DFT results

HSE06 + spin-orbit coupling predicts that holes in TiS2 (P63mc) has a highest power factor over relaxation time (300 K) of 9.6 ×10¹⁰ W/(m K² s), a highest power factor over relaxation time (600 K) of 26 ×10¹⁰ W/(m K² s) and a highest power factor over relaxation time (900 K) of 47 ×10¹⁰ W/(m K² s).
r2SCAN + spin-orbit coupling predicts that electrons in the conduction band of Ag2 Sn1 Te3 (Cmc2_1, orthorhombic) (remark: The undoped crystal's own electrons and holes change the coefficient by 10 μV/K or more up to 10¹⁹ per cm³ at 600 K and up to 10²⁰ at 900 K, and the second set's often at heavier doping and lower temperature too. Those values hang on the gap, and on giving electrons and holes the same relaxation time. r2SCAN usually makes a gap too narrow. HSE06 gives these bands a gap of 0.38 eV) has a highest power factor over relaxation time (300 K) of 8.0 ×10¹⁰ W/(m K² s), a highest power factor over relaxation time (600 K) of 19 ×10¹⁰ W/(m K² s) and a highest power factor over relaxation time (900 K) of 24 ×10¹⁰ W/(m K² s).
r2SCAN + spin-orbit coupling gives holes in YIn(PO4)2 (I-4m2) a highest power factor over relaxation time (300 K) of 11 ×10¹⁰ W/(m K² s), a highest power factor over relaxation time (600 K) of 32 ×10¹⁰ W/(m K² s) and a highest power factor over relaxation time (900 K) of 44 ×10¹⁰ W/(m K² s).
r2SCAN + spin-orbit coupling gives electrons in La2Ru3Ge5 (Ibam) (remark: The undoped crystal's own electrons and holes change the coefficient by 10 μV/K or more up to 10²¹ per cm³ at 300 K, up to 10²¹ at 600 K and up to 10²¹ at 900 K, and the second set's often at heavier doping and lower temperature too. Those values, of which some even have their sign reversed, hang on the overlap, and on giving electrons and holes the same relaxation time. HSE06 gives these bands no gap) a highest power factor over relaxation time (300 K) of 6.8 ×10¹⁰ W/(m K² s), a highest power factor over relaxation time (600 K) of 3.2 ×10¹⁰ W/(m K² s) and a highest power factor over relaxation time (900 K) of 0.75 ×10¹⁰ W/(m K² s).